DFT results

1. Mg2Sr3O5 in No. 71: r²SCAN, of the electrons alone, at long wavelengths n_max − n_min 0.119, refractive index (RI) 1.907
2. SnTiO4 in No. 113: HSE06, of the electrons alone, at long wavelengths n_max − n_min 0.114, refractive index (RI) 2.199
3. Al3InTe4 in No. 8: HSEsol, of the electrons alone, at long wavelengths n_max − n_min 0.195, refractive index (RI) 2.759
4. VInO4-I: HSE06, of the electrons alone, at long wavelengths n_max − n_min 0.008, refractive index (RI) 1.906
5. Ga7Li2 in No. 8: r²SCAN, of the electrons alone, at long wavelengths n_max − n_min 0.245, refractive index (RI) 5.061
6. columbite-type Nb2MgO6: r²SCAN, of the electrons alone, at long wavelengths n_max − n_min 0.200, refractive index (RI) 2.135
7. Ta2Sr4O9 in No. 165: r²SCANh, of the electrons alone, at long wavelengths n_max − n_min 0.038, refractive index (RI) 1.854
8. vaterite-type ErBO3 in No. 15: r²SCANh, of the electrons alone, at long wavelengths n_max − n_min 0.014, refractive index (RI) 1.798 [observed: ErBO3 (phase not stated): refractive index = 1.825 (at 589 nm, greatest principal value)]
9. pyrochlore Cd2Sb2O7: HSE06, of the electrons alone, at long wavelengths n_max − n_min 0.000, refractive index (RI) 1.991
10. ZnSrB2O5 in No. 5: r²SCAN, of the electrons alone, at long wavelengths n_max − n_min 0.115, refractive index (RI) 1.697
11. Al4CdO7 in No. 15: r²SCAN, of the electrons alone, at long wavelengths n_max − n_min 0.041, refractive index (RI) 1.692
12. Be2Sn2As3P in C2: r²SCANh, of the electrons alone, at long wavelengths n_max − n_min 0.103, refractive index (RI) 3.219